Computed values

| formula | space group | case | functional | result |
|---|---|---|---|---|
| orthorhombic PZT 50/50 (Pb2ZrTiO6) | Amm2 | - | GGA-PBE | hole conductivity effective mass (directional harmonic mean) 0.556 mₑ |
| Cd2STe | P3m1 | - | SCAN | average volume per atom 29.8 Å³ per atom |
| trigonal Hf2 S3 Se5 Zr2 | P3m1 | (0001) plane strained biaxially by +1% | MACE-MPA-0+D3(BJ) (machine-learned potential) | average volume per atom 23.7 Å³ per atom |
| tetragonal ordered Ge0.9Si0.1 | I-4m2 | - | GFN1-xTB (tight binding) | VRH shear modulus G 34.14 GPa; aggregate Young's modulus Y (VRH) 87.87 GPa; elastic stiffness constant C11 117.7 GPa; elastic stiffness constant C12 39.07 GPa; elastic stiffness constant C13 50.68 GPa; elastic stiffness constant C33 102.4 GPa |